Computed values

Task: estimate the r²SCAN result for Y₆AuZn₅ in Cmmm (remark: metallic, and in good metals electrons carry most of the heat).
Answer: B/G ratio 1.91, longitudinal sound velocity vL 4.28 km s⁻¹, transverse sound velocity 2.38 km s⁻¹, vm 2.65 km s⁻¹, Debye temperature (ΘD) 278 K and lower limit of lattice thermal conductivity 0.63 W/mK

Q: What does r²SCAN+rVV10 give for La₄BiTe₂S in P2/m?
A: The L* (CIELAB colour) is 57, the a* coordinate in CIELAB color space is -2, the b* coordinate in CIELAB colour space is -7 and the colour coordinate C* (CIELAB) is 7.

Task: estimate the r²SCAN result for LiSrTa2O6(OH) in Ama2.
Answer: mean net atomic charge of Li from Bader analysis 0.91 e, mean net atomic charge of Sr from Bader analysis 1.64 e, mean net atomic charge of Ta from Bader analysis 3.02 e, mean net atomic charge of O from Bader analysis -1.32 e and mean net atomic charge of H from Bader analysis 0.62 e

Q: What does r²SCAN give for ZrCo₂SiB in I4mm?
A: The optical reflectivity R at 450 nm is 44 %, the optical reflectivity R at 550 nm is 48 %, the optical reflectivity R at 633 nm is 52 % and the optical reflectivity R at 650 nm is 53 %.

Task: estimate the r²SCAN+rVV10 result for CsTlNbBr₆ in C2/c.
Answer: average Bader volume per Cs atom 40.6 Å^3, average Bader volume per Tl atom 34.4 Å^3, average Bader volume per Nb atom 13.4 Å^3 and average Bader volume per Br atom 38.7 Å^3

Q: What does r²SCAN give for Nb5W4Al in P4/mmm?
A: The Vzz at the Al nucleus is -0.49 ×10²¹ V/m², the Al-site field-gradient asymmetry parameter is 0.00, the Al NQCC (absolute value) is 1.73 MHz and the highest ν_NQR(Al) is 0.519 MHz.

Q: What does r²SCAN+rVV10 give for Nd₂TeS₂ in P3̄m1?
A: The mean net atomic charge of Nd from Bader analysis is 1.91 e, the mean net atomic charge of Te from Bader analysis is -1.26 e and the mean net atomic charge of S from Bader analysis is -1.28 e.

Task: estimate the r²SCAN+rVV10 result for CuInTe2 in R3m.
Answer: Vzz at the Cu nucleus 6.01 ×10²¹ V/m², Cu-site field-gradient asymmetry parameter 0.00, Cu NQCC (absolute value) 32.0 MHz, highest ν_NQR(Cu) 16.0 MHz, Vzz at the In nucleus -10.0 ×10²¹ V/m² and In-site field-gradient asymmetry parameter 0.00

Task: estimate the r²SCAN result for MnFe₃Ga₂ in C2/c.
Answer: (ρλ)_max (worst transport axis) 15.8 ×10⁻¹⁶ Ω m² and charge-current spin polarization Pj 78 %

Q: What does r²SCAN+rVV10 give for Rb7O2Br3 in I4/mmm?
A: The Vzz at the O nucleus is 0.68 ×10²¹ V/m², the O-site field-gradient asymmetry parameter is 0.00, the O NQCC (absolute value) is 0.422 MHz and the highest ν_NQR(O) is 0.127 MHz.

Task: estimate the r²SCAN result for Cu2Ag3Zn4 in C2/m.
Answer: imaginary dielectric function ε2 (interband only) at 0.5 eV 102, imaginary dielectric function ε2 (interband only) at 0.75 eV 75, imaginary dielectric function ε2 (interband only) at 1 eV 27, imaginary dielectric function ε2 (interband only) at 1.25 eV 13, imaginary dielectric function ε2 (interband only) at 1.5 eV 7.8 and imaginary dielectric function ε2 (interband only) at 2 eV 4.7

Task: estimate the r²SCAN result for RbNaPtP₂ in Cmcm.
Answer: electron m* (∥ c) 0.087 mₑ, me*[010] 0.67 mₑ and a-axis electron effective mass 0.69 mₑ

Q: What does r²SCAN give for BaAgIn2Ga in I4mm?
A: The Ba 5d projected DOS at the Fermi level (states/eV per Ba atom) is 0.43, the Ag 4d projected DOS at the Fermi level (states/eV per Ag atom) is 0.054, the In 5s projected DOS at the Fermi level (states/eV per In atom) is 0.074, the In 5p projected DOS at the Fermi level (states/eV per In atom) is 0.34, the Ga 4s projected DOS at the Fermi level (states/eV per Ga atom) is 0.028 and the Ga 4p projected DOS at the Fermi level (states/eV per Ga atom) is 0.36.

Task: estimate the r²SCAN result for Ti₂Nb₂Rh in I4/mmm.
Answer: (ρλ)_max (worst transport axis) 24.6 ×10⁻¹⁶ Ω m²

Q: What does r²SCAN give for TiCuGaSi in P4/nmm?
A: The formation energy per atom is -0.38 eV/atom.

Task: estimate the r²SCAN result for YFe8Al4 in I4/mmm.
Answer: B0 120 GPa